Simulation summary

Compound; Case; Theory; Remark; Result
MeOH adsorbed on α-quartz SiO2(0001) with 9.7 F per nm²; undissociated, 0.70 molecules/nm²; r2SCAN+rVV10; not checked against measurements; adsorption energy (negative if bound) -0.48 eV
a-In-Zn-O (cation ratio In:Zn = 1:2); "In atom (bonded to 5 O; 3.60 Å from the defect) at interstitial H (charge -1; as H on metal; nearest metals Zn at 1.6 Å, In at 1.8 Å, Zn at 2.3 Å, Zn at 3.3 Å and In at 3.4 Å)"; r2SCAN meta-GGA; "not checked against measurements; a learned potential made the glass; usually not the lowest form at this charge; without the cell's charged background, about 0.2 eV higher per unit of positive charge; with the core hole its sign may differ"; "initial-state In 1s binding-energy shift (relative to its element's mean in the defect-free film) 0.01 eV; initial-state In 1s binding-energy shift (relative to the same atom without the defect) 0.08 eV"
a-InGaZnO (In:Ga:Zn = 3:2:1); "O atom (bonded to 2 In, 1 Ga and 1 Zn; 3.34 Å from the defect) at an O vacancy (charge +2; the missing O was bonded to 4 In; nearest metals In at 2.3 Å, In at 2.5 Å, In at 2.6 Å, In at 2.9 Å and In at 3.2 Å)"; r2SCAN meta-GGA; "not checked against measurements; a learned potential made the glass; without the cell's charged background, about 0.2 eV higher per unit of positive charge; with the core hole its sign may differ"; "initial-state O 1s binding-energy shift (relative to its element's mean in the defect-free film) 0.68 eV; initial-state O 1s binding-energy shift (relative to the same atom without the defect) 0.38 eV"
hydroxylated α-Al2O3(0001), with 15.3 bridging OH per nm²; "band of the twist of CH2 bonded to two C (mixed with the rock of CH3 bonded to C; one mode per cell) at the reacting site after the step O-H* + Ru(EtCp)2 → O-Ru(EtCp)* + EtCpH, 1.4 nm² cell"; r2SCAN+rVV10; "not checked against measurements; the product may have lower forms"; infrared intensity (per cell, field normal to the surface) 0.1 km/mol
Ru_Al substitutional defect at the Σ7 (321)[-111] symmetric tilt GB in NiAl (CsCl type); Al substitutional site, 2.1 Å off the boundary plane, 1 solute/0.92 nm²; r2SCAN meta-GGA; not checked against measurements; segregation energy from a substitutional site in bulk NiAl (negative if bound) -0.53 eV
dissociation of SiHI3* into SiI3* and H* on the Si-terminated HfSi(210) surface (lattice parameters b < c < a); -; harmonic transition-state theory on optB88-vdW//rev-vdW-DF2; "the same calculation in rev-vdW-DF2 missed its lab check on barriers; it probably has a faster way to split; only an estimate, as no saddle converged; further bonds break past the saddle"; log10 of the reaction probability per collision from the gas (300 °C) 0.0
otherwise clean GaSb(110) surface; "reaction AsH2* + H* → AsH* + H2(g) (elimination from an adsorbed fragment; the group's H leaves with the other site's H) at two bonded surface atoms (Ga-AsH2 and Sb-H), A = 1.58 nm² per surface cell"; r2SCAN+rVV10; not checked against measurements; reaction energy (to the separated products, at the best site found) 0.25 eV
Ge(100)-(2×1), with one H on each dimer atom, after adsorbing 6.3 O per nm²; 1.28 nm² cell; r2SCAN+rVV10; a rebuilt layer, which a real surface needn't reach; number of broken back bonds in the cell 3